DFT results

HSE06 gives the (010) surface of GaAl3PSb3 (Cm) (10.6 Å film) an E_vac − E_VBM of 5.31 eV. PBE gives the Li2TaNbO6 (11-20) surface (R-3) (5.2 Å film) (remark: doubtful: it includes the strain energy of another functional's geometry) a surface energy σ of 0.78 J m⁻².